Calculated properties

LAK run on rhombohedral As5Sb3 (R3m, no. 160) (remark: doubtful: it includes the strain energy of another functional's geometry) finished: mixing energy relative to Sb and As in the R-3m structure = 12.84 meV/atom
DFT (PBE) run on TiNbSi4 (Amm2), (010) surface, 5.3 Å film (remark: doubtful: it includes the strain energy of another functional's geometry) finished: surface energy γ = 1.96 J/m^2
DFT (PBE) run on tetragonal Al4W (110) surface (I4/m, no. 87), 9.3 Å thick finished: surface energy γ = 1.59 J/m^2
HSE06@PBE run on HfO2 (P42/nmc), (100) surface, 3.6 Å film finished: calculated bandgap energy = 5.65 eV; vs observed: HfO2 (phase not stated): band gap 6.0 eV (gate dielectric)
DFT (PBEsol) run on tetragonal Pb3S2Se (110) surface (I4/mmm, no. 139), 11.9 Å thick finished: conduction band minimum below the vacuum level = 3.40 eV
mBJ run on monoclinic Si11Sn (C2, no. 5) finished: directionally averaged hole effective mass (harmonic mean) = 0.251 m_0
HSE06 hybrid DFT run on orthorhombic Ge5Si (100) surface (Imm2, no. 44), d_slab = 4.0 Å, hydrogen termination finished: conduction band minimum below the vacuum level = 2.60 eV
DFT (PBE) run on orthorhombic iron(III) niobate (F222, no. 22), point defect Zn_{Fe}, substituted fraction x = 1/8 finished: net spin magnetic moment per cell = 4 Bohr magnetons, largest atomic spin magnetic moment = 3.548 Bohr magnetons
r2SCAN meta-GGA run on cuprostibite (dicopper antimonide), point defect Sn_{Sb}, Sn doping level: 12.5% finished: density of states within about 0.4 eV of the Fermi energy = 0.280 states/eV per atom
HSE06@PBE run on monoclinic Ga2GeO7Si (010) surface (Cm, no. 8), 4.1 Å thick finished: ionization potential (IP) = 7.69 eV
r2SCAN meta-GGA run on rhombohedral Al2GaInO6 (R3, no. 146), neutral point defect V_{Ga}, 40 atoms per supercell, pure elements as reference finished: formation energy E_f = 9.70 eV
DFT (PBEsol) run on trigonal BGaInP3 (P3m1, no. 156) finished: average volume per atom = 18.8 Å^3/atom